DFT results

| formula | space group | case | theory | remark | result | measured |
|---|---|---|---|---|---|---|
| VSe2 | - | sheet | WC | - | work function Φ 5.08 eV | - |
| Se₂S | C2 | - | HSE06@PBE | - | calculated bandgap 1.59 eV | - |
| Ta₂W₃N₅ | P6̄m2 | - | PBE | - | near-Fermi-level density of states (DOS, window half-width ≈ 0.4 eV) 0.374 states/eV per atom | - |
| SnSi₁₁ | Cm | neutral silicon monovacancy (site 11 of 11), supercell of 36 atoms | HSE06@PBE | - | calculated largest eigenvalue gap in the neighborhood of the Fermi level 0.758 eV; calculated highest occupied to lowest unoccupied eigenvalue gap 0.758 eV | - |
| 3R-MoS2 | R3m | sheet, 2 layers | HSE06@PBE | - | calculated minimum vertical band gap 2.359 eV | - |
| ordered In₀.₄Al₀.₆As | Imm2 | (1 0 0) facet, 8.3 Å slab | LDA | doubtful: it includes the strain energy of another functional's geometry | surface energy 0.79 J m-2 | - |
| ScIn₃O₆ | R3 | lanthanum-for-indium substitution (site 1 of 3), 1 out of 9 | PBE | - | lattice constant a 5.577 Å; length of lattice vector c 14.80 Å; average distance from the dopant site to its 6 nearest neighbors 2.425 Å; volume change per atom 2.577 % | - |
| bismuth oxysulfide | I4/mmm | (1 0 0) facet, 3.8 Å slab | PBE+D3(BJ) | - | E_vac − E_VBM 4.94 eV | - |
| WSSe | Cm | - | r2SCAN+D3(BJ) | - | average interlayer spacing 6.393 Å | - |
| MgZn₅Se₆ | Pmm2 | neutral zinc monovacancy (site 1 of 3), supercell of 24 atoms | r2SCAN | doubtful: the moment doesn't fit the electron count, so bands are partly filled on this k-mesh | total spin magnetic moment of the cell 1.382 μ_B; largest single-site spin moment (m_max) 0.221 μ_B | - |
| ordered Zr₀.₅Ti₀.₅Se₂ | P2/m | two-dimensional crystal, layer count 3 | LDA | doubtful | near-Fermi-level density of states (DOS, window half-width ≈ 0.2 eV) 0.186 states/eV per atom | - |
| TiMoN₂ | P3m1 | oxygen-for-nitrogen substitution (site 2 of 4), 25% O substitution | LDA | doubtful | total spin magnetic moment of the cell 0.000 μ_B | - |
| La₅YO₉ | P3m1 | zirconium-for-lanthanum substitution (site 1 of 5), 6.67% Zr substitution | PBE | - | lattice constant a 3.873 Å; length of lattice vector c 18.31 Å; average distance from the dopant site to its 7 nearest neighbors 2.257 Å; volume change per atom -1.744 % | - |
| Hf2Zr2C3N | R-3m | Bi substituting for Hf, 1 in 8 | PBEsol | - | near-Fermi-level density of states (DOS, window half-width ≈ 0.4 eV) 0.143 states/eV per atom | - |
| ScZnAlO₄ | R3m | copper-for-zinc substitution, -3% biaxial strain in the (0001) plane (indexed on the ordered cell), 1 in 4 | AM05 | - | total spin magnetic moment of the cell 1 μ_B; largest single-site spin moment (m_max) 0.553 μ_B | - |
| ZrTaIr₂Si₂ | Pmn2₁ | (1 0 0) facet, 5.8 Å slab | r2SCAN | doubtful: it includes the strain energy of another functional's geometry | surface energy 2.78 J m-2 | - |
| Hf₂TiNb₃N₆ | P3m1 | carbon-for-nitrogen substitution (site 1 of 6), 1 out of 24 | PET-OMAD-S (machine-learned potential) | - | energy of substitution 1.54 eV | - |
| BaSrSi4 | I-4m2 | (100) surface, 9.0 Å film | vdW-DF-cx | - | near-Fermi-level density of states (DOS, window half-width ≈ 0.2 eV) 0.360 states/eV per atom | - |
| CoNiSi₄ | R3̄m | manganese-for-nickel substitution, 1 out of 4 | PBE | - | near-Fermi-level density of states (DOS, window half-width ≈ 0.4 eV) 0.342 states/eV per atom | - |
| Hf₂Ta₂TiSe₁₀ | P3m1 | - | rev-vdW-DF2 | - | near-Fermi-level density of states (DOS, window half-width ≈ 0.4 eV) 0.333 states/eV per atom | - |
| CuPt-ordered GaP₀.₅As₀.₅ | R3m | (112̄0) facet, 4.0 Å slab | LDA | - | electron affinity (EA) 4.39 eV | - |
| monoclinic zirconia | P2₁/c | (0 1 0) facet, 10.5 Å slab | PBE | - | electron affinity (EA) 1.66 eV | ZrO2 (phase not stated): electron affinity 2.5 eV |
| Mo₆PtAl | Pm3̄ | neutral platinum monovacancy, supercell of 32 atoms | PBEsol | - | average outward displacement of the defect's nearest neighbors -0.053 Å; maximum host-atom displacement Δr_max 0.054 Å | - |
| PbBi₂Te₄ | R3m | - | rev-vdW-DF2 | - | lattice constant a 4.467 Å; length of lattice vector c 42.35 Å | - |
| TaNb₂CN₂ | P3m1 | lead-for-niobium substitution (next to 3 C and 3 N), 1 out of 8 | PBE | - | lattice constant a 3.023 Å; length of lattice vector c 8.721 Å; average distance from the dopant site to its 6 nearest neighbors 2.480 Å; volume change per atom 3.368 % | - |
| HfTiGe2Si2 | C2 | - | LDA | doubtful: it includes the strain energy of another functional's geometry | ΔE_f -0.55 eV atom⁻¹ | - |
| Sb2S3 | C2/m | neutral S vacancy (2-fold site), 30-atom cell, Sb-rich | PBE+D3 | doubtful: it includes the strain energy of another functional's geometry | E_form 0.98 eV | - |
| Mg₃Sn | P6₃/mmc | (0001) facet, 5.1 Å slab | PBE | - | work function Φ 3.43 eV | - |
| cobalt monoboride | Pnma | (1 0 0) facet, 7.6 Å slab | LDA | - | near-Fermi-level density of states (DOS, window half-width ≈ 0.2 eV) 0.670 states/eV per atom | - |
| ordered TaMoS₀.₅Se₃.₅ | P3m1 | neutral molybdenum monovacancy (site 1 of 2), 36-atom supercell, referenced to the pure elements | PBEsol | doubtful: it includes the strain energy of another functional's geometry | E_form 5.35 eV | - |
| tetragonal germanium dioxide | - | ε_biaxial = -2%, strain plane (001) | LDA | - | calculated largest eigenvalue gap in the neighborhood of the Fermi level 1.498 eV; calculated highest occupied to lowest unoccupied eigenvalue gap 1.498 eV | unstrained GeO2 (rutile, P42/mnm): band gap 4.68 eV |
| VInB₂O₆ | R3̄ | - | SevenNet-0 (machine-learned potential) | - | maximum zone-centre phonon frequency ω_max of the modelled cell 1089 cm⁻¹; alloy formation enthalpy from the R3̄c parent compounds InBO₃ and VBO₃ 2.435 meV per atom | - |